Zr4Cu [I4/mmm, #139] was studied in r2SCAN+SOC, where its atomic volume equals 21 Å3/atom.

ringwoodite (Mg2SiO4) (-1.2% biaxial strain in the (001) plane) was studied in HSE06, where its computed minimum direct band gap equals 7.142 eV. Measurements on unstrained Mg2SiO4 (forsterite, Pnma) find a band gap of 7.8 eV.

BaMgAg [P4/nmm, #129] was studied in HSE12s, where its computed electronic band gap equals 0.0 eV.

half-Heusler HfIrBi was studied in r2SCAN, where its mass density equals 14.60 g/cm^3, its mean NN distance equals 2.777 Å, its lattice constant a equals 6.413 Å and its average Ir-site bond length (8 nearest neighbors) equals 2.777 Å.

WRuIrCu [Pmmm, #47] was studied in mBEEF, where its E_f equals 0.1 eV per atom.

SrRuP [P4/nmm, #129] was studied in r2SCAN, where its lattice constant a equals 4.019 Å, its c-axis lattice parameter equals 9.083 Å, its mass density equals 4.971 g/cm^3, its mean NN distance equals 2.625 Å and its average distance from Sr to its 8 nearest neighbors equals 3.285 Å.

Ba4N3F [Pm-3m, #221] was studied in HISS, where its computed electronic band gap equals 0.0 eV.

Within r2SCAN, Sn5Si3C2 [R3m, #160] is found to have an E_f of 0.6 eV per atom.

gamma-TiAl [P4/mmm] was studied in OFR2, where its density of electronic states g(E) within roughly 0.2 eV on either side of the Fermi level equals 0.851 states/eV per atom and its average band velocity magnitude at EF equals 3.828 10⁵ m/s.

Mg3BN3 [P4/mmm] (+1% uniaxial strain along [001]) was studied in PET-OMAD-S (machine-learned potential) (remark: without LO-TO splitting), where its highest optical phonon frequency at Γ equals 1730 cm-1.

Within PET-OMAD-S (machine-learned potential), BaTe3 [Cmcm, #63] (remark: doubtful: it relaxed to a cell whose proportions differ from the given one's by over 8%; without LO-TO splitting) is found to have a highest optical phonon frequency at Γ of 168 cm-1.

Within rev-vdW-DF2, Cs3Rb2AuSb2 [R-3m] is found to have an atomic volume of 44 Å3/atom.

Ti2Ru3PtAl2 [P4/mmm, #123] was studied in PET-OMAD-S (machine-learned potential), where its wavenumber of the lowest-lying optical phonon at the Brillouin zone centre (negative if imaginary) equals 75.92 cm-1.

Within r2SCAN, KYS2 [R-3m, #166] (remark: without LO-TO splitting) is found to have a highest optical phonon frequency at Γ of 274 cm-1.

Within MS-B86bl, CoPd3Si8 [Pm-3m, #221] is found to have an E_f of -0.3 eV per atom.

Within PBEsol, RaSrSTe [R3m] (+3% uniaxial strain along [0001], other dimensions held) is found to have a static dielectric constant of 14.

Within PBEsol, BaCu2SiS4 [I-42m] (remark: doubtful) is found to have a static dielectric constant of 11.

Within HSE06, W5Pt [Cmmm, #65] (remark: without LO-TO splitting) is found to have a highest optical phonon frequency at Γ of 204 cm-1.

RbTlS2 [P-6m2, #187] was studied in TPSSh, where its computed minimum direct band gap equals 2.437 eV.

Within BEEF-vdW, Ba2SbZnN [P4/mmm] is found to have an atomic volume of 30 Å3/atom.

TiNbCN [R-3m, #166] was studied in PBEsol, where its atomic volume equals 10 Å3/atom.

NbRu7 [P-6m2, #187] was studied in r2SCAN, where its ρ(300 K) equals 17 uOhm cm.

Within PET-OMAD-S (machine-learned potential), LuIn2Al [P4/mmm] is found to have a polycrystalline shear modulus in the Voigt-Reuss-Hill approximation of 29.89 GPa, a VRH-averaged elastic modulus E of 78.81 GPa, an elastic constant C11 of 98.49 GPa, an elastic constant C12 of 52.15 GPa, an elastic constant C13 of 62.23 GPa and an elastic constant C33 of 101.6 GPa.

Within PET-OMat-S (machine-learned potential), Ti4PAsBi2 [P2/m] is found to have a compression modulus of 91 GPa.